DFT results

Task: estimate the HSE06 (relaxed in HSE06) result for hydrogen interstitial (H_i) in amorphous In-Ge oxide with In:Ge = 5:1 (remark: a learned potential made the glass; probably too shallow; leaves out levels buried in the valence band).
Answer: σ$_{sites}$ of the occupied KS H level, charge -1 0.17 eV

Q: What does HSE06 (relaxed in HSE06) give for interstitial H in amorphous Ga-Sn-Zn oxide (Ga:Sn:Zn = 1:2:4) (remark: a learned potential made the glass; probably too shallow; leaves out levels buried in the valence band)?
A: The σ$_{sites}$ of the occupied KS H level, charge -1 is 0.31 eV.